HSE06 predicts that the Sr-Hf pair (SrLa–HfLa) in hexagonal lanthanum oxide (charge +1, spin 1/2, about C1 symmetry, nucleus: La with 8 O at 2.34 to 2.86 Å, 2.81 Å from the atom with the most spin) (remark: a lower, rearranged state exists; the isotropic part lacks core polarization) has a ¹³⁹La Fermi contact hyperfine coupling of -14.8 MHz and an anisotropic HF constant b of ¹³⁹La (defined by A∥ = a + 2b) of -1.14 MHz.